DFT results

According to r2SCAN, Ag3Zn2Al6 (space group R-3m, rhombohedral) has a mean atomic volume of 16.0 Å³/atom.
According to r2SCAN, Mg2Pt9Zn (space group P4/mmm, tetragonal) has a free-carrier plasma energy without interband screening of 5.87 eV, a lowest unscreened intraband plasma energy over electric-field directions of 5.51 eV, a ħω of the lowest plasmon of 20.20 eV, a −ε1/ε2 at 633 nm of 0.30, a solar absorptance αs (opaque) of 31 % and a light transmittance τv of a 10 nm layer of 16 %.
According to r2SCAN, SrZnP2 (space group Pnma) has a Sr-site Vzz of 2.02 ×10²¹ V/m², an EFG asymmetry parameter η at the Sr site of 0.24, an abs(CQ) for Sr of 14.9 MHz, a highest Sr NQR frequency of 2.47 MHz, a Zn-site Vzz of 1.55 ×10²¹ V/m² and an EFG asymmetry parameter η at the Zn site of 0.09.
According to HSE06, K2AlBr5 (space group I4mm, tetragonal) has a calculated VBM–CBM gap of 4.49 eV.
According to r2SCAN, Fe3Pd3Pt2 (space group Cmmm, orthorhombic) has a C44 of 92.7 GPa, a C55 of 108 GPa and a C66 of 98.4 GPa.
According to r2SCAN, LaAsS (space group Pnma, orthorhombic) has an occupation n_5d per La atom of 1.9, an occupation n_4f per La atom of 0.2, a barycentre of the filled part of the La 4f band referenced to the Fermi energy of -2.03 eV, an occupation n_4s per As atom of 1.7, a barycentre of the filled part of the As 4s band referenced to the Fermi energy of -10.43 eV and an occupation n_4p per As atom of 3.4.
At the r2SCAN+SOC level, TlAl(SO4)2 (space group P-3m1, trigonal) shows an energy separation of the spin-split valence bands of 0.00 meV, a coefficient α of the SOC-induced valence-band spin splitting of 0.00 eV Å, a SOC-induced conduction-band spin splitting of 0.00 meV and a k-linear conduction-band spin-splitting coefficient of 0.00 eV Å.
At the r2SCAN+U level, Cu3GeO4 (space group Pmn21) shows a volume magnetization μ0M of 0.13 T and a spin polarization P at the Fermi energy of -100 %.
According to r2SCAN, WPt3 (space group Pmmn, orthorhombic) has an elastic shear modulus of 112 GPa, an elastic modulus of 300 GPa, a Poisson's ratio of 0.34, a density of 21 g cm⁻³, a B of 307 GPa and an A^U of 0.47.
At the r2SCAN level, Hg (space group R-3m, rhombohedral) shows a volume-normalised absorption cross-section of a small spherical particle in water over 400–700 nm of 12 μm²/μm³ and a volume-normalised absorption cross-section of a small spherical particle in water over 700–1350 nm of 10 μm²/μm³.
At the r2SCAN level, TiNb11 (space group Cmmm, orthorhombic) (remark: metallic, and in good metals electrons carry most of the heat) shows a bulk modulus divided by modulus of rigidity of 7.09, a compressional wave velocity of 4.92 km/s, a shear-wave speed cs of 1.70 km/s, an average acoustic velocity of 1.93 km/s, a Debye temperature of 219 K and a κ_min of 0.68 W m⁻¹ K⁻¹.
At the r2SCAN+rVV10 level, Ba8IrZn2 (space group C2/m) shows an occupation n_5p per Ba atom of 6.0, a barycentre of the filled part of the Ba 5p band referenced to the Fermi energy of -14.41 eV, an occupation n_5d per Ir atom of 8.8, a barycentre of the filled part of the Ir 5d band referenced to the Fermi energy of -2.20 eV, an occupation n_3d per Zn atom of 10 and a barycentre of the filled part of the Zn 3d band referenced to the Fermi energy of -7.36 eV.
At the r2SCAN+U level, MgV2O2F6 (space group P1, triclinic) shows a valence band edge splitting ΔEv between spin channels of 2.01 eV and an absolute difference between majority- and minority-spin CBM energies of 0.83 eV.
At the r2SCAN level, Sr3Cu2Sn7 (space group Cmmm, orthorhombic) shows a heat of formation of -0.42 eV per atom.
According to r2SCAN, Sc2In4O9 (space group P-3c1) has an elastic shear modulus of 72.5 GPa, an elastic modulus of 192 GPa, a Poisson's ratio of 0.32, a density of 6.18 g cm⁻³, a B of 179 GPa and an A^U of 0.10.
At the r2SCAN level, Sc2Co5CuB2 (space group P4/mbm, tetragonal) shows an occupation n_3d per Sc atom of 2.0, a barycentre of the filled part of the Sc 3d band referenced to the Fermi energy of -2.40 eV, an occupation n_3d per Co atom of 7.9, a barycentre of the filled part of the Co 3d band referenced to the Fermi energy of -1.88 eV, an occupation n_3d per Cu atom of 9.7 and a barycentre of the filled part of the Cu 3d band referenced to the Fermi energy of -2.92 eV.